Computed values

- clean GaN(101̄0) surface, ordered monolayer of the sulfonic acid C8H18O3S (R-SO3H → RSO3* + H*, R = octyl, H* on a surface anion), areal density 4.06 nm⁻², 2-molecule supercell: BEEF-vdW on rev-vdW-DF2 geometries (remark: not checked against measurements) energy of reaction per attached molecule starting from the unfunctionalised substrate and the gas (negative if downhill) -3.67 eV